Simulation summary

Crystal  Space group  Method  Result
orthorhombic Sn4InLa3  #42  DFT (r2SCAN)  resistivity times mean free path along worst axis 104 ×10⁻¹⁶ Ω m²
tetragonal Co5ZrSc4  #123  DFT (r2SCAN)  states at the Fermi level per eV per atom of its element (Sc 3d) 0.27; states at the Fermi level per eV per atom of its element (Zr 4d) 0.41; states at the Fermi level per eV per atom of its element (Co 3d) 0.16